Computed values

Compound, Symmetry, Case, Functional, Remark, Result
tetragonal ThCu2Sn2, "P4/nmm, tetragonal", (001) in-plane biaxial strain of +2%, r²SCAN+SOC, doubtful, density of states within about 0.2 eV of the Fermi level 0.312 states/eV per atom
tetragonal Cu2TlTe2, "I4/mmm, tetragonal", (001) in-plane biaxial strain of +0.5%, DFT (PBE), -, "density of states within about 0.2 eV of the Fermi level 0.356 states/eV per atom; energy relative to the unstrained cell 0.192 meV/atom; mean in-plane stress, positive in tension 0.263 GPa"
cubic AlAg, "Pm-3m, cubic", -, LDA+SOC, -, density of states within about 0.2 eV of the Fermi level 0.455 states/eV per atom; mean Fermi velocity 8.735 10⁵ m/s
hexagonal InAlGe, "P63/mmc, hexagonal", -, PBE+D3, doubtful, density of states within about 0.2 eV of the Fermi level 0.409 states/eV per atom
hcp titanium, -, -, LAK, -, density of states within about 0.2 eV of the Fermi level 0.848 states/eV per atom
orthorhombic InAuAl2P4, "Pmm2, orthorhombic", -0.8% [010] uniaxial strain, DFT (PBEsol), -, "density of states within about 0.2 eV of the Fermi level 0.330 states/eV per atom; energy relative to the unstrained cell 0.138 meV/atom; uniaxial stress, positive in tension -0.481 GPa"
orthorhombic TaSiCSn, "Pmm2, orthorhombic", at a pressure of 2.5 GPa, DFT (r2SCAN), -, density of states within about 0.2 eV of the Fermi level 0.517 states/eV per atom; mean Fermi velocity 3.929 10⁵ m/s
Pt2CuAl6, P-3m1, -, DFT (LDA), -, density of states within about 0.2 eV of the Fermi level 0.341 states/eV per atom
hexagonal zinc germanium dinitride, "P-6m2, hexagonal", -, r²SCAN+D3(BJ), doubtful, density of states within about 0.2 eV of the Fermi level 0.309 states/eV per atom
hexagonal ScBN2, "P-6m2, hexagonal", -, rev-vdW-DF2, -, density of states within about 0.2 eV of the Fermi level 0.457 states/eV per atom; mean Fermi velocity 1.773 10⁵ m/s
ZrAg3B2, P6/mmm, -, DFT (PBE), -, density of states within about 0.2 eV of the Fermi level 0.374 states/eV per atom
rhombohedral PtTe, "R-3m, rhombohedral", (10-10) in-plane biaxial strain of -1.2%, optB88-vdW, -, "density of states within about 0.2 eV of the Fermi level 0.516 states/eV per atom; mean Fermi velocity 7.327 10⁵ m/s; energy relative to the unstrained cell 1.914 meV/atom; mean in-plane stress, positive in tension -1.037 GPa"